{"compound": "hexagonal Ge2Mo2N5", "space_group": "P63/mmc, No. 194", "method": "r2SCAN", "density [g cm⁻³]": 6.71, "energy of cohesion [eV/atom]": 5.11, "DOS at E_F [per eV per atom]": 0.121}
{"compound": "SrZn2Sb2", "space_group": "P-3m1", "method": "r2SCAN", "density [g cm⁻³]": 5.63, "decomposition energy (negative if stable) [meV/atom]": -41, "energy of cohesion [eV/atom]": 2.57, "DOS at E_F [per eV per atom]": 0.01}
{"compound": "In2Al2Bi3As", "space_group": "Cmm2", "method": "r2SCAN", "density [g cm⁻³]": 6.28, "energy of cohesion [eV/atom]": 2.83, "DOS at E_F [per eV per atom]": 0.00}
{"compound": "Cu4Co3AlO8", "space_group": "R-3m", "method": "r²SCAN+U", "density [g cm⁻³]": 6.17, "decomposition energy (negative if stable) [meV/atom]": -3}
{"compound": "BaMo3S3", "space_group": "P63/m", "method": "r2SCAN", "density [g cm⁻³]": 5.97, "decomposition energy (negative if stable) [meV/atom]": 71, "energy of cohesion [eV/atom]": 5.05, "DOS at E_F [per eV per atom]": 0.31}
{"compound": "PdSe", "space_group": "P42/m", "expt.": "density 7.8 g/cm³", "method": "r2SCAN", "density [g cm⁻³]": 7.68, "decomposition energy (negative if stable) [meV/atom]": -22, "energy of cohesion [eV/atom]": 3.70, "DOS at E_F [per eV per atom]": 0.05}
{"compound": "orthorhombic La2Pd11Ga3Th4O10", "space_group": "Cmce, No. 64", "method": "r2SCAN", "density [g cm⁻³]": 9.65, "decomposition energy (negative if stable) [meV/atom]": 55, "energy of cohesion [eV/atom]": 6.10, "DOS at E_F [per eV per atom]": 0.33}
{"compound": "orthorhombic Ga7AsN8", "space_group": "Cmc21, No. 36", "method": "r²SCAN+rVV10", "density [g cm⁻³]": 5.87, "decomposition energy (negative if stable) [meV/atom]": 66, "energy of cohesion [eV/atom]": 4.48}